Calculated properties

HSE06 on r2SCAN+rVV10 geometries run on substrate-free ZrO2 film 6 cation layers thick, cut parallel to the (010) plane of the monoclinic P21/c crystal, 1 HF adsorbed on each surface per 27 Å² cell (remark: not checked against measurements; sensitive to the arrangement of H) finished: unsigned vacuum potential jump ΔV_vac between opposite faces = 0.00 eV, change in ionization potential relative to the bare film (from the bulk VBM, averaged over both surfaces) = -0.24 eV
r2SCAN on r2SCAN+rVV10 geometries run on substrate-free Hf0.5Zr0.5O2 film 5 cation layers thick, cut parallel to the (-111) plane of the monoclinic P21/c crystal, cations ordered in alternating Hf and Zr planes, 4 HF per surface, in-plane cell area 44 Å² (remark: not checked against measurements; sensitive to the arrangement of H) finished: unsigned vacuum potential jump ΔV_vac between opposite faces = 0.10 eV
LDA on r2SCAN+rVV10 geometries run on isolated slab with 2 metal-atom layers built from bulk P42/nmc HfO2 in the (110) orientation, indexing cell 3.6 Å × 3.6 Å × 5.2 Å, H2O uptake of 2 per 26 Å² per side (remark: not checked against measurements; sensitive to the arrangement of H) finished: unsigned vacuum potential jump ΔV_vac between opposite faces = 0.01 eV
r2SCAN on r2SCAN+rVV10 geometries run on unsupported slab model of β-Ga2O3(010) built from 10 cation layers of the C2/m crystal, indexing cell 12.2 Å × 3.0 Å × 5.8 Å, NH3 uptake of 2 per 69 Å² per side (remark: not checked against measurements; sensitive to the arrangement of H) finished: unsigned vacuum potential jump ΔV_vac between opposite faces = 0.00 eV